First-principles data

| Compound | Symmetry | Theory | E(trial's own order) − E(lowest order found, collinear or not) [meV per magnetic atom] | non-collinear energy gain ΔE at fixed cell and atomic positions [meV per magnetic atom] | Angle between the nearest non-collinear spins [degrees] | Energy gain of noncollinear order over the lowest collinear state [meV per magnetic atom] | Energy gain of noncoplanar order over the lowest coplanar or collinear state [meV per magnetic atom] | Energy gain of the most stable spin configuration, collinear or otherwise, over ferromagnetic alignment [meV per magnetic atom] |
|---|---|---|---|---|---|---|---|---|
| trigonal CoMnSc2O6 | P31m | r2SCAN+U | 4.7 | 5.0 | 120 | 4.7 | 0.0 | 31 |
| Fe6ScGa2Ir3O18 | P-31m | r2SCAN meta-GGA | 19.8 | 25.0 | 120 | 18.8 | 0.0 | 312 |